Computed values

PET-OMAD-S (machine-learned potential) gives zinc-blende Si<sub>0.5</sub>Ge<sub>0.5</sub> an energy relative to the Cc structure of 1.22 meV/atom. MACE-MPA-0 (machine-learned potential) gives alpha-quartz SiO2 (P3221) an energy relative to the Cc structure of 8.58 meV/atom.